Computed values

PBEsol predicts that the (0001) face of Ca2Pd6Sn intermetallic [No. 164] (11.9 Å film) has a calculated band gap of 0.0 eV.
HSE06 predicts that the (100) surface of CdZnS2 [P-4m2] (5.9 Å film) has a calculated band gap of 2.9 eV.
HSE06 gives PtNiAl3 [P21/m] a calculated band gap of 0.0 eV.
HSE06 gives a (100)-oriented ordered Mg0.5Hg0.5Se surface [No. 33] (3.7 Å film) a calculated band gap of 2.6 eV.
HSE06 gives the (100) face of magnesium tin selenide Mg3SnSe4 [No. 121] (15.4 Å film) a calculated band gap of 0.3 eV.
HSE06 gives magnesium orthogermanate (Mg2GeO4) [No. 62] a calculated band gap of 5.5 eV. Measurements on Mg2GeO4 (spinel, Fd-3m) find an optical gap of 5.1 eV (film, spectroscopic ellipsometry).
HSE06 predicts that the (010) surface of PbCuF4 [C2/m] (8.6 Å film) has a calculated band gap of 3.6 eV.
PBE0 predicts that Ag2CdSiSTe3 [No. 1] has a calculated band gap of 1.7 eV.
optB88-vdW predicts that PtTa2Te6 [C2/m] has a calculated band gap of 0.0 eV.
HSE06 predicts that a sheet of ScSb3Se4Te2 [No. 8] (1 layer) has a calculated band gap of 1.3 eV.
HSE06 gives LiYF4 [I41/a] a calculated band gap of 10.3 eV. Measurements on it find an optical gap of 10.7 eV (single crystal, reflection spectra).
HISS predicts that the (010) face of lanthanum yttrium oxide LaYO4 [No. 8] (7.9 Å film) has a calculated band gap of 4.8 eV.
HSE12s predicts that a (10-10) film of Ta2W9Mo (about 8 Å thick ({211} on the underlying cubic axes), with Co for the outermost W) has a calculated band gap of 0.0 eV.
HISS predicts that the (10-10) face of scandium zinc silicide Sc3Zn4Si2 [No. 189] (5.6 Å film) has a calculated band gap of 0.0 eV.
HISS gives the (110) face of FeRhCoGa intermetallic [No. 216] (4.1 Å film) a calculated band gap of 0.0 eV.
MVS predicts that the (110) surface of NbNi2Al [P4/mmm] (17.6 Å film) has a calculated band gap of 0.0 eV. When bulk NbNi2Al (Heusler, Fm-3m) is measured, the band gap is 0 eV (a metal, no gap).